We ran HSE06 on r2SCAN geometries on a Zn atom (bonded to 4 O at 1.89 to 2.05 Å) in InGaZnO4 in the amorphous state (quenched structure 3, no defects) (remark: such values missed their lab check; a learned potential made the glass) and found that its C_Q (e²qQ/h) of ⁶⁷Zn is 18.4 MHz.